Calculated properties

Compound	Symmetry	Case	Theory	Remark	γ_surf [J/m^2]	experiment
wurtzite magnesia (10-10)	P63mc	14.3 Å thick	SevenNet-l3i5 (machine-learned potential)	-	1.25	MgO (Fm-3m): mean surface energy = 1.2 J/m² (approximate)
rhombohedral Ga3AlP3As (11-20)	R3m	9.7 Å thick	SCAN	doubtful: it includes the strain energy of another functional's geometry	0.90	-